* BaO6V2 in C2/m: DD-r²SCANH theoretical widest gap in the density of states around EF 5.892 eV, theoretical HOMO-LUMO energy gap ΔEHL 5.892 eV
* CuY3 (110) in P4/mmm, 9.8 Å thick film: LDA theoretical band gap 0.00 eV
* Ca2MgPd2 (100) in Immm, 8.6 Å thick film: r2SCAN theoretical band gap 0.00 eV
* Ag2Au3Ba3 (010) in Cmcm, 11.6 Å thick film: r2SCAN near-Fermi-level density of states (DOS, window half-width ≈ 0.2 eV) 0.469 states/eV per atom
* Ba3Bi4In2, (010)-oriented film, thickness ≈ 7 Å, indices referred to the ordered cell: PBEsol conduction band minimum below the vacuum level 3.18 eV
* Ti3Zn8Zr in P3m1, point defect V_Zn^{0} (site 1 of 4), supercell size: 36 atoms: PBEsol+DMFT maximum dynamically screened moment of a d shell in the paramagnetic state 1.034 μ_B, largest instantaneous d-shell magnetic moment 1.943 μ_B
* SrNi2F6 in P-31m: PBEsol largest atomic spin magnetic moment 1.675 μ_B
* As3H4K4P in P1: PET-MAD-S 1.6 (machine-learned potential) transverse sound velocity vt of the polycrystalline aggregate 1.560 km/s, Debye temperature from elastic wave velocities 172.7 K
* CLiNS in Pnma, point defect V_Li^{0}, 32-atom supercell, elemental reference states: PBEsol defect formation energy 3.57 eV
* AuCa4Pt in P4/mmm: LDA near-Fermi-level density of states (DOS, window half-width ≈ 0.2 eV) 0.432 states/eV per atom
* As2Ga6PSb3 in P3m1, point defect Sb_P^{0}, 48-atom supercell, elemental reference states: r2SCAN defect formation energy 0.31 eV
* Mo2Ti3 (0001) in R-3m, 13.7 Å thick film: HSE06 workfunction 3.58 eV
* Ba4Ga3Ge in Pmm2, point defect V_Ba^{0} (next to 8 Ba, 3 Ga and 4 Ge), supercell size: 32 atoms: r2SCAN average nearest-neighbor outward relaxation at the defect site -0.032 angstrom, largest displacement magnitude among host-lattice atoms 0.353 angstrom
* BaCu2Si2Sr in P-3m1: PET-OMAD-S (machine-learned potential) cell volume per atom 23.1 Å3/atom
* Ag4PdSn, (100)-oriented film, about 9 Å thick, orientation given in the ordered crystal's axes, with gold in place of the outermost silver: HSE06 (remark: doubtful) near-Fermi-level density of states (DOS, window half-width ≈ 0.2 eV) 0.199 states/eV per atom
* AuInSc (10-10) in P63/mmc, 12.4 Å thick film: PET-MAD-S 1.6 (machine-learned potential) surface energy σ 1.35 J/m2